First-principles data

Ru3Co2Ni2 [Cm], (010) surface, 3.9 Å film by HISS (remark: doubtful: it includes the strain energy of another functional's geometry) -> surface energy 2.04 J/m²
Al4Hf2ZrC6 [R3m], neutral C vacancy (site 3 of 6), 52-atom cell, from the pure elements by mBEEF (remark: doubtful: it includes the strain energy of another functional's geometry) -> formation energy E_f 1.09 eV
HfMnIr₂ [Fm3̄m], (110)-oriented surface, 8.9 Å film by r2SCAN -> average nearest-neighbor distance ⟨dNN⟩ 2.672 Å, z_max − z_min of the slab's atomic positions 7.028 Å, closest atom–atom distance 2.615 Å
CsBiN [C2/m], (110)-oriented surface, 9.2 Å film by vdW-DF3-opt2 (remark: doubtful: it includes the strain energy of another functional's geometry) -> surface energy 0.28 J/m²
LaInAl [P31m], neutral point defect Alᵢ, 27-atom cell, from the pure elements by r2SCAN+SOC (remark: doubtful: it includes the strain energy of another functional's geometry) -> formation energy E_f -0.98 eV
CuAgCdSiS2Te2 [C2] by PBEsol -> ΔH_mix relative to Cu₂CdSiS₂Te₂ (Fmm2) and Ag₂CdSiS₂Te₂ (Fmm2) -1.492 meV atom⁻¹
Zn4SiGeO8 [I-4] by HSE06 -> optical transition energy (median) 12.77 eV, ΔH_mix relative to Zn₂SiO₄ (I4̄2d) and Zn₂GeO₄ (I4̄2d) 3.521 meV atom⁻¹
MgPb₇Se₈ [C2/m] by r2SCAN+rVV10 -> calculated E_gap 0.82 eV
CeAgSi₂ [Cmcm], (100)-oriented surface, 8.3 Å film by PBEsol -> work function 3.89 eV
Ni6BSn2 [Fm-3m], neutral B-on-Ni antisite, 36-atom cell by r2SCAN -> N(E) within ~0.4 eV of EF 0.549 states/eV per atom
CaIn₂PbCl₆ [R3] by PBEsol -> calculated largest eigenvalue gap in the neighborhood of the Fermi level 3.231 eV, calculated gap between the highest occupied and lowest unoccupied levels 3.231 eV
Mn₂Pd₇Sn₃ [I4/mmm], neutral point defect Vac(Pd) (next to 8 Pd and 6 Sn), 24-atom cell by PBEsol (remark: doubtful: it relaxed to a cell whose proportions differ from the given one's by over 8%) -> N(E) within ~0.4 eV of EF 0.493 states/eV per atom, degree of spin polarisation around EF -16.75 %, net spin magnetization integrated over the cell 16.77 Bohr magnetons, highest spin magnetic moment among all atomic sites 3.971 Bohr magnetons
Ba3Fe2SnO9 [P-3m1] by MACE-MPA-0 (machine-learned potential) -> incompressibility 118 GPa
Fe₆CoPt₂Ni [P4mm], (110)-oriented surface, 3.8 Å film by HSE06 -> magnetic moment per atom 2.29 μB per atom
TiNb10 [C2/m], (001) surface, 12.3 Å film by r2SCAN -> calculated E_gap 0.00 eV
ZrNbGa [P4/nmm], (100)-oriented surface, 7.6 Å film by HSE06 -> calculated E_gap 0.00 eV
HfTaSi [I4/mmm], (001)-oriented surface, 21.7 Å film by MACE-MPA-0 (machine-learned potential) -> surface energy 1.78 J/m²
CaPd₆In₆ [C2/m], neutral point defect Ca(In) (6-fold site), 26-atom cell, from the pure elements by PBEsol -> formation energy E_f 0.18 eV
AuInSn [P63mc] by MS-B86bl -> N(E) within ~0.4 eV of EF 0.400 states/eV per atom
MgBi₂O₄ [C2/m], point defect As(O) (next to 1 Bi and 2 Mg), 1 in 16 by mTASK -> net spin magnetization integrated over the cell 0.997 Bohr magnetons, highest spin magnetic moment among all atomic sites 0.384 Bohr magnetons
NbWCo4 [P-3m1], Pd substituting for Co (site 1 of 3), 1 in 24 by r2SCAN -> N(E) within ~0.4 eV of EF 1.387 states/eV per atom
Cu₂FeGeSe₄ [Fmm2] by PBEsol -> N(E) within ~0.4 eV of EF 0.391 states/eV per atom, highest spin magnetic moment among all atomic sites 2.969 Bohr magnetons
Hf4NiGe4 [C2/m] by SG4 -> N(E) within ~0.4 eV of EF 0.447 states/eV per atom
RbKNaCuF₆ [F4̄3m] by PBEsol+U (remark: doubtful: it includes the strain energy of another functional's geometry) -> ΔH_mix relative to K₂NaCuF₆ (Fm3̄m) and Rb₂NaCuF₆ (Fm3̄m) 1.352 meV atom⁻¹
TaNb₆ [I4/mmm] by HSE06 (remark: doubtful: it includes the strain energy of another functional's geometry) -> formation energy per atom 0.00 eV per atom
GeO₂ [C2/m], (001)-oriented surface, 15.1 Å film by r2SCAN+rVV10 -> electron affinity (EA) 5.41 eV
HfTe [P4/nmm] by rVV10 -> V/N 25.8 A^3/atom
1T-Ta₂CS₂ [P3̄m1], 2D slab, 3 layers by r2SCAN+D3(BJ) -> energy of cleavage 0.50 J/m²
In2AlNAs2 [P3m1] by PET-MAD-S 1.6 (machine-learned potential) -> formation energy per atom -0.21 eV per atom
HfMoSn3Se10 [Cm], sheet, 2 layers by r2SCAN+rVV10 -> energy of cleavage 0.32 J/m²
Zr₂ZnN [R3̄m], point defect Ti(Zr), 1 in 14 by PBEsol -> substitutional energy -0.09 eV
Mg₃Y₃IrZn₂ [P6̄2m], (101̄0)-oriented surface, 12.3 Å film by optB88-vdW -> N(E) within ~0.2 eV of EF 1.075 states/eV per atom